HfO2:Sr (monoclinic P21/c, 6.25 cat.% Sr, compensating V_O at 3.12% of O sites, dopants sequentially filling adjacent cation planes ⊥ polar-phase c axis), unstrained Hf30Sr2O62 supercell / r2SCAN+rVV10 / mean Z* of Sr 2.70 e / mean Z* of Hf 5.07 e / mean Z* of O -2.54 e
gas-phase dissociative electron attachment e⁻ + B(vinyl) → B⁻ + C2H3 / B2GP-PLYP-D3(BJ)//ωB97X-D3(BJ) (remark: not checked against measurements) / thermochemical threshold at 0 K 3.99 eV
gas-phase reaction SnH3(NiPr2) → SnH2 + HNiPr2 / transition-state theory on ωB97M-V//PBE0-D3(BJ) (remark: not checked against measurements) / log10 of the first-order rate coefficient at the high-pressure limit, in s⁻¹, at 200 °C -7.8 / log10 of the first-order rate coefficient at the high-pressure limit, in s⁻¹, at 300 °C -4.1 / log10 of the first-order rate coefficient at the high-pressure limit, in s⁻¹, at 400 °C -1.5
entrance-channel complex of the protolysis TiCl4(g) + HN(CH3)2(g) → Ti(N(CH3)2)Cl3(g) + HCl(g), singlet spin state / PBE0-D3(BJ)//ωB97X-D3(BJ) (remark: not checked against measurements) / enthalpy change from the free reactants at 298 K -80.0 kJ/mol
amorphous Si3N4, surface groups: 4.3 NH2/nm² + 4.3 NH/nm², full inhibitor layer of iodoethane (bound by EtI + H* → C2H5* + HI), grafting density 5.2 molecules/nm², 1.16 nm² simulation cell / r2SCAN+rVV10 (remark: this method missed its lab check on layers' densities and losses; one patch of a glass that a learned potential made; the full layer is unfavourable at 200 °C and 100 Pa; the slab has a lower form; this layer may not form) / average reaction energy per molecule 0.25 eV / reaction energy for refilling the vacancy left by the most weakly bound molecule 0.45 eV
gaseous IrH(CO)3, name: tricarbonylhydridoiridium / ωB97M-V//ωB97X-D3(BJ) / spin multiplicity of the lowest electronic state 1
gas-phase ligand exchange between WCl5 and Si2H6 to form WHCl4 and SiH3SiH2Cl / r2SCAN-D4//ωB97X-D3(BJ) (remark: not checked against measurements; strong spin-orbit coupling is left out) / enthalpy of activation at 298 K (doublet pathway, from separated reactants) 57.8 kJ/mol
AlN in the NaCl (B1) structure containing 2.08% boron on the metal sites, zero external stress, random alloy modelled by one Al47BN48 SQS / DFT-LDA (remark: the same calculation in r2SCAN+rVV10 missed its lab check) / energy relative to the wurtzite-type (B4) structure 223.9 meV per formula unit
SiC (silicon carbide) (P63mc, hexagonal), Na_i at the 30° Si-core Shockley partial in the basal plane, 4H polytype, Burgers vector 1/3⟨1-100⟩, line along ⟨11-20⟩, glide plane (0001), core structure: glide set, with its core atoms paired along the line, one defect per 12.3 Å of line / DFT (r2SCAN) / shortest interatomic distance from Na in the bulk crystal (charge state +1) 2.09 Å / net charge on the sodium atom from Löwdin population analysis, for the bulk defect with total charge +1 0.82 e
α-cristobalite SiO2(101) with 4.9 single silanols per nm², Hf atom (in Cl3H2HfO3Si; bonded to O and 3 Cl, and to O of the surface) of the adsorbed product of the step Si-O-H* + HfCl4 → Si-O-HfCl3* + HCl (earlier: SiCl4 binds at O-H and loses Cl as HCl, then H2O replaces the grafted group's Cl with OH, releasing HCl (three times)), coverage 0.61 per nm² / r2SCAN+rVV10 (remark: the product may have lower forms) / r(Hf-O) 1.90 Å / shortest Hf–Cl bond 2.33 Å / distance from Hf to its farthest bonded Cl neighbor 2.40 Å / bond length between adsorbate Hf and surface O 2.31 Å / height above the topmost non-hydrogen atom of the adsorbate-free surface 2.2 Å
NiAl (nickel monoaluminide) (Pm-3m, cubic), carbon trapped by the aluminum vacancy, 5 Ni and 1 Al around the C atom, Ni of the host moved out of lattice position / DFT (r2SCAN) (remark: not checked against measurements; the lone vacancy reconstructs, with one Ni atom moved from its own site to a site of Al) / binding energy of interstitial carbon to the vacancy excluding ZPE (positive for attraction) 1.31 eV / ZPE-corrected binding energy of interstitial carbon to the vacancy (positive for attraction) 1.31 eV
TiI3 + HI abstraction channel of the gas-phase H + TiI4 reaction / transition-state theory with Eckart tunneling on CCSD(T)//ωB97X-D3(BJ) (remark: not checked against measurements; its basis overbinds saddles with such heavy atoms, so the barrier is probably too low) / log₁₀ of the rate coefficient in cm³ molecule⁻¹ s⁻¹ at 100 °C in the high-pressure limit -10.5 / log₁₀ of the rate coefficient in cm³ molecule⁻¹ s⁻¹ at 200 °C in the high-pressure limit -10.3 / log₁₀ of the rate coefficient in cm³ molecule⁻¹ s⁻¹ at 300 °C in the high-pressure limit -10.2 / log₁₀ of the rate coefficient in cm³ molecule⁻¹ s⁻¹ at 400 °C in the high-pressure limit -10.1